Calculated properties

We ran r2SCANh on PbMg(CO3)2 (space group R-3) and found that its calculated E_gap is 5.63 eV.
When alpha-BaZn2As2 (space group Pnma, No. 62) is calculated with r2SCAN+rVV10, the ΔEf is -0.85 eV/atom.
As measured, FeO2H (α (goethite), Pnma) has an ordered moment of 4 μB (for Fe). As measured, FeO2H (goethite, Pnma) has a saturation magnetisation of 0.0025 T (weak parasitic ferromagnetism, approximate). We ran r2SCAN on FeO2H (space group R-3m, No. 166) and found that its maximum local moment m_max is 3.92 μ_B, its spontaneous magnetization is 0.00 T and its energy of the lowest non-ferromagnetic order relative to the ferromagnetic state is -51.9 meV per magnetic atom.
We ran G0W0 with the Bethe-Salpeter equation (from r2SCAN) on Ba3Si4B4O17 (space group P1) and found that its calculated optical band gap (G0W0-BSE) is 7.83 eV, its energy of the lowest-lying direct excitonic state at the G₀W₀+BSE level is 7.88 eV and its calculated binding energy of the exciton associated with the optical gap is 0.76 eV.
We ran r2SCAN on PrBeAl2 (space group Cmcm, No. 63) and found that its ΔEf is -0.29 eV/atom.
When CsFeF4 (space group P4/mmm, No. 123) is calculated with HSE06, the net spin moment is 0.00 μB/atom.
We ran r2SCAN+rVV10 on LiAl2BrCl6 (space group Cc, No. 9) and found that its shear modulus μ is 3 GPa and its elastic modulus is 8 GPa.
We ran LDA on Ac2HAsO2 (space group Imm2, No. 44) and found that its ρ is 8.30 g cm⁻³.
We ran r2SCAN on hexagonal elpasolite Cs2NaCrF6 and found that its ΔEf is -3.15 eV/atom.
We ran r2SCAN+U+rVV10 on Ba2CoO3I (space group P4/nmm, No. 129) and found that its formation energy ΔEcp relative to the most competing phases is 37 meV atom⁻¹.
When CsBeCl3 (space group Pnma, No. 62) is calculated with HSE06, the calculated Eg^dir is 7.30 eV.
When HfCo3Si2 (space group P6/mmm, No. 191) (NSP calculation) is calculated with r2SCAN, the ΔEf is -0.56 eV/atom.
We ran r2SCAN on Ba2GdCu4O8 (space group Cmmm) and found that its maximum local moment m_max is 6.89 μ_B, its spontaneous magnetization is 0.40 T, its abs((N_↑ − N_↓)/(N_↑ + N_↓)) at EF is 1 % and its energy of the lowest non-ferromagnetic order relative to the ferromagnetic state is 0.0 meV per magnetic atom.
We ran r2SCAN on KBaCaNbO5 (space group P4/nmm) and found that its ΔEf is -2.79 eV/atom.
We ran r2SCAN on Sc2S3 (space group Fddd, No. 70) and found that its net spin moment is 0.00 μB/atom.
We ran r2SCANh on Ag5Cu3S4 (space group Pmm2, No. 25) and found that its calculated E_gap is 1.10 eV.